Calculated properties

Crystal & System & Theory & Remark & Result \\
\hline
single-silanol-terminated (101) surface of α-cristobalite SiO2 with a hydroxyl density of 4.9 nm⁻² & etch step (*NH)Si(CH3)3 + HCl(g) → *NH2 + SiCl(CH3)3(g) (HCl breaking the last Si-N back bond), 1.63 nm² supercell & HSE06-D3(BJ)//r2SCAN+rVV10 with a ωB97M-V cluster correction & r2SCAN+rVV10 missed its lab check on barriers; a higher saddle may lie on the way; the saddle covers only a later part of the step; the saddle covers only part of the step & reverse activation energy relative to the adsorbed products 0.93 eV \\
vacancy-compensated Sr-doped Pca2₁ HfO2, Sr on 6.25% of cation sites and vacancies on 3.12% of O sites & +2% biaxial strain relative to the polar phase's (001) plane, lowest-energy orientation for this phase, one Hf30Sr2O62 SQS cell & r²SCAN & not checked against measurements & relative energy with respect to the ferroelectric Pca2_1 film -18.4 meV per formula unit \\